Within r2SCAN, an In atom (bonded to 6 O; 2.87 Å from the defect) at interstitial H (charge -1; as a hydroxyl; nearest metals Zn at 2.5 Å, Ga at 2.8 Å, In at 2.9 Å, Zn at 3.0 Å and Ga at 3.1 Å) in a-InGaZnO4 model prepared by cooling at 270 K/ps (remark: such values missed their lab check, which had only other elements; a learned potential made the glass; metals trap two of the electrons, and in HSE06 such forms are almost never as stable as charge +1; includes a lasting rearrangement of the glass) is found to have a quadrupole coupling C_Q of ¹¹⁵In of 246 MHz and a field-gradient asymmetry η of 0.58.
Within transition-state theory on rev-vdW-DF2//r2SCAN+rVV10, butanal adsorbed on TiN(111), with a full layer of O in the places of the next N, and H on one O in three (0.93 nm² cell, gas at 10 Pa) (remark: not checked against measurements) is found to have a log10 of the equilibrium fractional coverage by the intact molecule, ignoring reactions (250 °C) of -7.2.
Within ωB97M-V without VV10//ωB97X-D3(BJ), gaseous PbMe (name: methyllead) (remark: not checked against measurements) is found to have a mean static electronic polarizability of 10.4 Å³.
A Ga atom (bonded to 4 O; 3.72 Å from the defect) at an O vacancy holding one H (charge +1; as H on metal; the missing O was bonded to 3 In and 1 Ga; nearest metals Ga at 1.8 Å, In at 2.3 Å, In at 2.4 Å, Ga at 3.2 Å and In at 3.3 Å) in amorphous ternary oxide containing indium and gallium in a mole ratio of 1 to 1 was studied in r2SCAN (remark: not checked against measurements; a learned potential made the glass; without the cell's charged background, about 0.2 eV higher per unit of positive charge; with the core hole its sign may differ), where its initial-state Ga 1s binding-energy shift (relative to its element's mean in the defect-free film) equals -0.33 eV and its initial-state Ga 1s binding-energy shift (relative to the same atom without the defect) equals -0.09 eV.
Hf0.5Zr0.5O2 in the tetragonal P42/nmc phase with 9.38% titanium substitution on the cation sublattice (relaxed lattice parameters and positions (zero stress), one Zr15Hf14Ti3O64 SQS, no configurational averaging) was studied in LDA (remark: not checked against measurements), where its computed band gap (counting any defect levels) equals 3.29 eV.
An unsupported (111) film with a thickness of 2.2 nm, made of cubic Co (Fm-3m) (d = 11 ML, current parallel to [10-1], T = 300 K) was studied in PBEsol (remark: not checked against measurements), where its ballistic conductance per width (Fermi level shifted by -0.2 eV) equals 33.8 G₀/nm, its ballistic conductance per width (Fermi level shifted by -0.1 eV) equals 35.5 G₀/nm, its ballistic conductance per width (Fermi level shifted by +0.1 eV) equals 37.9 G₀/nm and its ballistic conductance per width (Fermi level shifted by +0.2 eV) equals 40.2 G₀/nm.
an O vacancy near the interface of SiO2 on Si0.5Ge0.5(001) strained to Si (interface 2, depth 0.7 Å into a-SiO2, 2 silicon neighbors) was studied in HSE06 (remark: one site in one model; includes a wider rearrangement of the stack; the carrier is trapped on other atoms nearby; this method missed its lab check), where its effective correlation energy U (charge 0) equals 4.15 eV.
N_Ga in GaN (charge -1, spin 1/2, about Cs symmetry, nucleus: Ga with 4 N at 1.92 to 1.99 Å, 2.75 Å from the atom with the most spin, mean of 2 alike) was studied in HSE06 (remark: the isotropic part lacks core polarization), where its principal ⁶⁹Ga hyperfine value (smallest in size) equals 165 MHz, its principal ⁶⁹Ga hyperfine value (middle in size) equals 166 MHz and its principal ⁶⁹Ga hyperfine value (largest in size) equals 196 MHz.
Al substituting for Si at the Σ5 (210)[001] symmetric tilt grain boundary in fluorite NiSi2 (one solute atom per 1.30 nm²) was studied in RPBE (remark: not checked against measurements), where its segregation energy from a substitutional site in bulk NiSi2 (negative if bound) (most stable site) equals 0.01 eV.
Within HSE06 ΔSCF, a Si atom (bonded to 3 Si at 2.30 to 2.36 Å; 0.0 Å from the defect's centre; 1.8 Å into the Si from the interface) at a Si dangling bond (backed by three Si, a centre of the Pb family) (charge -1; 1.8 Å into the Si from the interface) in a stack of SiO2 on (110) silicon (model 2) (remark: atoms' shifts narrowly missed their lab check; one small model of the interface; the frozen core made Si's shifts 12% too large in test molecules) is found to have a core-level Si 2p binding-energy shift (relative to the mean line inside the Si without the defect) of -1.53 eV.
Within transition-state theory on r2SCAN+rVV10, the reaction C2F3O2* + H2 → CF3COOH + H* at a full inhibitor layer of CF3COOH (bound by CF3COOH + NH2* → C2O2F3* + NH3; 3.4 per nm²) on amorphous Si3N4 surface with 4.3 NH2 nm⁻² and 4.3 NH nm⁻² (1.16 nm² supercell, gas pressure 10 Pa) (remark: this method missed its lab check on layers' densities and losses; its edge-sharing tetrahedra may be unusually reactive; one patch of a glass that a learned potential made; the loss may only thin the layer; the slab has a lower form) is found to have a log10 of the net rate per site in s⁻¹, ignoring competing reactions (150 °C) of -20.8, a log10 of the net rate per site in s⁻¹, ignoring competing reactions (250 °C) of -16.3, a log10 of the net rate per site in s⁻¹, ignoring competing reactions (350 °C) of -13.3 and a log10 of the net rate per site in s⁻¹, ignoring competing reactions (450 °C) of -11.2.
Within r2SCAN, wurtzite AlN with 8.33% Sc on the cation sublattice ((0001) growth plane, -3% biaxial strain, disorder represented by a single quasi-random Al44Sc4N48 supercell) (remark: not checked against measurements) is found to have a static permittivity perpendicular to c (at fixed strain) of 7.84 and a static permittivity along c (at fixed strain) of 9.28.
aqueous Si-O scission with HF as the etching species (Si(OSiH3)2(OH)-OH cluster for SiO2) (3 extra explicit H2O, [etchant] = 1 M, associative pathway) was studied in DLPNO-CCSD(T)/CBS//B3LYP-D4 plus ωB97M-V/SMD solvation (remark: this method missed its lab check), where its Gibbs energy barrier at 25 °C (largest rise from the reactants or any minimum reached first) equals 68.2 kJ/mol and its log10 of the Eyring rate per bond in s⁻¹ (25 °C, 1 mol/L of etchant) equals 0.8.
Within r2SCAN+rVV10, wurtzite AlN with Mg on 25% of the cation sites and Ta on 12.5% of the cation sites ((0001) film at +3% biaxial strain, one quasi-random Al30Mg12Ta6N48 cell, uniform polarization reversal through the layered hexagonal structure) is found to have a mean travel of the anions relative to the cations of 0.945 Å and an effective charge of an anion over its travel of -3.13 e.
Within optB88-vdW//rev-vdW-DF2, the reaction H2O* + F* → HF* + OH* on Al-terminated θ-CuAl2(001) (remark: not checked against measurements) is found to have a reaction energy (each species adsorbed separately) of 0.70 eV.
Al–Cl bond cleavage in Al(CH3CH(CH3)O)Cl* to give Al(CH3CH(CH3)O)* and Cl* on Al-terminated Al3Ti(110) was studied in rev-vdW-DF2 (remark: this method puts whole depositions too far uphill), where its reaction energy (each species adsorbed separately) equals 0.91 eV.
Within transition-state theory on rev-vdW-DF2//r2SCAN+rVV10 (no better than guessing on published processes), the initial uptake of bis(2,4-dimethylpentadienyl)ruthenium after the inhibitor acetic acid (100 Pa; a layer with a one-molecule gap in each cell wherever it stays, which leaves SiOCH with none) on clean Ru(0001) vs. SiOCH modelled as methylated a-SiO2 with 2.8 Si-CH3/nm² and 1.4 OH/nm² (p_precursor = 10 Pa) (remark: this method missed its lab check on sticking probabilities; first steps on ideal surfaces, not a film's selectivity; one patch of a glass that a learned potential made; the slab may have a lower form; this approach missed its lab check on selectivity; uptake on Ru(0001) is rough; uptake on SiOCH may be too low) is found to have a log10 of the uptake rate on Ru(0001) over that on SiOCH (150 °C) of -12.7, a log10 of the uptake rate on Ru(0001) over that on SiOCH (250 °C) of -10.7 and a log10 of the uptake rate on Ru(0001) over that on SiOCH (350 °C) of -9.3.
interstitial H near the interface of Al2O3 on Al0.25Ga0.75N(0001) (1.4 Å into the amorphous Al2O3 from interface 1, the Ga face, (0001), of Al0.25Ga0.75N against Al2O3, bonded to 1 H at charge +1, bonded to 1 Al + 1 Ga at charge -1, Fermi level at the VBM of Al0.25Ga0.75N, against H2 molecules) was studied in HISS (remark: one site in one model; its depth differs with its charge; not checked against measurements), where its formation energy (charge -1) equals 4.65 eV.
the reaction Hf(N(CH3)2)2* → Hf(CH3NCH2)(N(CH3)2)* + H* on Hf/N-terminated HfN(100) was studied in harmonic transition-state theory on RPBE//rev-vdW-DF2 (remark: the program warned about an electronic state; the barrier may be too low, as DFT didn't follow the whole path), where its log10 of the forward rate constant in s⁻¹ (200 °C) equals 8.0, its log10 of the forward rate constant in s⁻¹ (300 °C) equals 8.8, its log10 of the forward rate constant in s⁻¹ (400 °C) equals 9.4 and its log10 of the backward rate constant in s⁻¹ (300 °C, per site at unit coverages) equals 4.2.
The reaction Si-CH3 + HCl → Si-Cl + CH4 of one molecule with one Si-CH3 bond in porous OSG (SiCOH) network of composition Si27C18O45H54 with three Si atoms for every two methyl groups (single typical site: bond length 1.83 Å, Si under attack with 3 O and 1 C neighbors, departing C with 3 H and 1 Si neighbors and angles to the bond of 110°, 111° and 111°) was studied in rev-vdW-DF2 on r2SCAN+rVV10 geometries (remark: not checked against measurements; the glass is a bond-switching model), where its energy of the molecule beside the bond before it reacts (relative to the free gas and the empty glass) equals -0.39 eV.
the gas-phase reaction Si(nPr)(NMe2)3 → SiH(NMe2)3 + propene was studied in transition-state theory on PBE0-D3(BJ) (remark: not checked against measurements), where its log10 of the high-pressure rate constant in s⁻¹ (200 °C) equals -24.4, its log10 of the high-pressure rate constant in s⁻¹ (300 °C) equals -17.9 and its log10 of the high-pressure rate constant in s⁻¹ (400 °C) equals -13.3.
Within optB88-vdW//r2SCAN+rVV10, tricarbonyl(trimethylenemethane)ruthenium adsorbed on a full inhibitor layer of butanethiol (bound by BuSH → C4H9S* + ½ H2; 5.4 per nm²) on clean Pt(111) (1.67 nm² supercell) (remark: not checked against measurements) is found to have a molecular adsorption energy (negative if bound) of -0.54 eV.
the dipolar dissociation (DD) channel e⁻ + ReO2Br → Br⁻ + [ReO2]⁺ + e⁻ (gas phase) was studied in B2GP-PLYP-D3(BJ)//ωB97X-D3(BJ) (remark: not checked against measurements; a ground state's spin is unsure), where its thermochemical threshold energy at 0 K equals 10.11 eV.
Within r2SCAN-D4//ωB97X-D3(BJ), the gas-phase dissociative ionization e⁻ + Zn(iPr)2 → Zn(iPr) + iPr⁺ + 2 e⁻ (remark: not checked against measurements) is found to have a thermochemical threshold energy at 0 K of 9.67 eV.
the CrF3 + O⁺ + 2e⁻ channel in the electron ionization of gas-phase CrOF3 was studied in ωB97M-V//ωB97X-D3(BJ) (remark: not checked against measurements; unsure, as CCSD(T) disagrees), where its thermochemical threshold energy at 0 K equals 17.19 eV.
An O atom (neighbours In at 2.11 Å (which has 4 O), In at 2.19 Å (6 O), In at 2.20 Å (5 O); 3.16 Å from the defect) at an O vacancy holding one H (charge -1; as H on metal; the missing O was bonded to 3 In; nearest metals In at 2.1 Å, In at 2.2 Å, In at 2.4 Å, Ga at 2.9 Å and In at 3.5 Å) in a-In–Ga–Zn–O with cation ratio In:Ga:Zn = 10:1:1 was studied in r2SCAN (remark: such values missed their lab check; a learned potential made the glass; it may ionize in a larger cell; metals trap two of the electrons, and in HSE06 such forms are almost never as stable as charge +1; includes a lasting rearrangement of the glass), where its quadrupole coupling C_Q of ¹⁷O equals 3.64 MHz and its field-gradient asymmetry η equals 0.20.
Within harmonic transition-state theory on RPBE//rev-vdW-DF2, SiHCl3* dissociation to SiHCl2* + Cl* at the (111) surface of copper is found to have a log10 of the backward rate constant in s⁻¹ (300 °C, per site at unit coverages) of 1.4 and a log10 of the reaction probability per collision from the gas (300 °C) of -16.6.
Within r2SCAN on r2SCAN+rVV10 geometries, an N atom (in N2; bonded to N) of reacted N2O (split into N2 (on Ni) and O (on Si)) on pristine NiSi(010) in the Pnma setting with b as the smallest lattice parameter (coverage 0.89 × 10¹⁴ cm⁻²) (remark: the thin slab distorts; the surface is metastable, as it has a lower form; other products may be lower) is found to have a Bader charge of N (ground state) of 0.26 e, a Bader charge of N (with the core hole, counting its charge) of -0.62 e and an adsorbate's gain of Bader electrons with the core hole (which overstates the charge transfer) of 0.99.
Within RPBE//rev-vdW-DF2, the reaction Ru(CH2CHCH2)2(cod)* + O* → Ru(CH2CHCH2)(CH2CCH2)(cod)* + OH* on Ru(0001) (cod: 1,5-cyclooctadiene) (remark: this method puts whole depositions too far uphill; a bond is so stretched that an adsorbate may be little more than its pieces) is found to have a reaction energy (each species adsorbed separately) of -0.09 eV.
Within LAK on r2SCAN geometries, a Zn atom (bonded to 5 O; 3.16 Å from the defect) at interstitial H (charge -1; as H on metal; nearest metals Zn at 1.7 Å, In at 2.0 Å, In at 2.8 Å, In at 3.0 Å and Zn at 3.1 Å) in a-In–Ga–Zn–O with cation ratio In:Ga:Zn = 5:1:6 (remark: such values missed their lab check; a learned potential made the glass; usually not the lowest form at this charge) is found to have a quadrupole coupling C_Q of ⁶⁷Zn of -15.5 MHz.
The reaction O-[C3H9Si]* + Hf(OiPr)4 → O-Hf(OiPr)3* + [C3H9Si]OiPr (Hf(OiPr)4 = tetraisopropoxohafnium) at a full inhibitor layer of (dimethylamino)trimethylsilane (bound by SiMe3(NMe2) + H* → SiC3H9* + C2H7N; 2.8 per nm²) on a-SiO2 with an OH site density of 4.1 sites/nm² (1.45 nm² supercell) was studied in optB88-vdW//r2SCAN+rVV10 (remark: not checked against measurements; an unconfirmed saddle; one patch of a glass that a learned potential made; the slab has a lower form), where its transition-state energy (relative to the separated reactants) equals 0.89 eV and its activation barrier (from the adsorbed state) equals 2.08 eV.
W_i in monoclinic As2Se3 (P21/c) (dopant-favourable growth limit, μ_W − μ_W(elemental) = -1.38 eV) was studied in r2SCAN+rVV10 with HSE06 band edges (remark: a lower state may be missing; not checked against measurements), where its formation energy with Fermi level in mid gap equals 3.15 eV.